Calculated properties

[r2SCAN+rVV10] InCsBr3 [Imm2], -3% isotropic strain within the (001) plane: calculated bandgap energy = 3.04 eV
[r²SCAN] ε-TaN [P-62m], +1.6% equibiaxial strain in (0001), other strain components zero: calculated bandgap energy = 0.00 eV; vs observed: unstrained TaN (ε, hexagonal, P-62m): band gap 0 eV (a metal, no gap)
[HSE] Al6GaP7 [I-4m2]: calculated bandgap energy = 2.28 eV
[evGW0@PBEsol] Sn2Ge2STe2Se [Pm]: calculated bandgap energy = 0.69 eV
[r2SCAN+SOC] ScLa3S6 [P3m1]: calculated bandgap energy = 2.09 eV
[HSE] TiHfCr4 [F-43m]: calculated bandgap energy = 0.00 eV
[r2SCAN+D3(BJ)-ATM] K6OPo2 [P-3m1]: calculated bandgap energy = 1.68 eV
[LDA] AlCl2I [C2/m] (remark: doubtful: it relaxed to a cell whose proportions differ from the given one's by over 8%): calculated bandgap energy = 3.46 eV